GGA-PBEsol predicts that N-site P in Ta5MoN6 (space group P-6, No. 174) (16.7% P) has an electronic density of states near the Fermi level (within about 0.4 eV) of 0.311 states/eV per atom.
HSE gives a (10-10)-oriented film of Zr2NiZn3 (about 9 Å thick (on the ordered crystal's own axes), with Hg for the outermost Zn) (remark: doubtful) a WF of 3.76 eV.
HSE gives Mg substituting for Ti in Ruddlesden–Popper Sr3Ti2O7 (space group I4/mmm) (1 in 8) (remark: doubtful: it includes the strain energy of another functional's geometry) a substitutional energy of 7.45 eV.
r2SCAN+SOC gives Sc-site In (site 2 of 2) in Sc3AlN4 (space group Pmmm, No. 47) (1 in 12) a theoretical max. energy gap near E_F of 1.023 eV and a theoretical energy gap between occupied and unoccupied states of 1.023 eV.